| formula | case | theory | remark | q_N (IAO, ground state) [e] |
|---|---|---|---|---|
| Si3N4/GaN (polar faces) | N atom (bonded to 3 Si at 1.66 to 1.73 Å; 2.3 Å from the defect's centre; 3.9 Å into the amorphous Si3N4 from the interface at the N face (000-1) of GaN) at an N vacancy (charge -1; 4.0 Å into the amorphous Si3N4 from the interface at the N face (000-1) of GaN) in a stack | DFT-HSE06 | one small model of the interface; a bond of the stack has broken | -1.14 |
| amorphous Al2O3 film on bixbyite-phase In2O3(001) | added N atom (bonded to 1 N at 1.09 Å; 1.0 Å into the amorphous Al2O3 from the interface) at an O vacancy with 2 N in place of 2 O beside it (charge +4; 0.9 Å into the amorphous Al2O3 from the interface) in a stack | DFT-HSE06 | one small model of the interface; includes a wider rearrangement of the stack; atoms move off their sites | 0.06 |